Cs2LiYCl6 (P4/mmm), P4/mmm order with 67% unlike pairs
functional: rev-vdW-DF2
remark: doubtful: it includes the strain energy of another functional's geometry
energy relative to the Fm-3m order: 43.96 meV/atom

ScPb2SbO6 (P4/mmm), P4/mmm order with 33% unlike pairs
functional: GGA-PBE
remark: doubtful: it includes the strain energy of another functional's geometry
energy relative to the Fm-3m order: 66.42 meV/atom

BaCaTi2O6 (P4/mmm), P4/mmm order with 67% unlike pairs
functional: PBE0
remark: doubtful: it includes the strain energy of another functional's geometry
energy relative to the Fm-3m order: -8.181 meV/atom

Cs₂NaSbCl₆ (P4/mmm), P4/mmm order with 33% unlike pairs
functional: PET-MAD-S 1.6 (machine-learned potential)
energy relative to the Fm-3m order: 56.83 meV/atom